Task: estimate the r2SCAN+rVV10 result for a surface O atom (bonded to Zr, and to Zr of the adsorbate; accepting an H bond from O; 0.3 Å above the adsorbate-free surface's top heavy atom) beside the adsorbed product of the step O-Zr(C5H5)(NMe2)2* → O-Zr(C5H5)(NMeCH2)* + HNMe2 (earlier: ZrCp(NMe2)3 binds at O-H and loses NMe2 as HNMe2) on hydroxylated monoclinic ZrO2(-111), with 4.5 bridging OH per nm² (coverage 0.75 per nm²) (remark: the product may have lower forms).
Answer: O–Zr bond length 2.00 angstrom, surface–adsorbate O–Zr bond length 1.98 angstrom and d(H···A) of the H-bond accepted from O 1.95 angstrom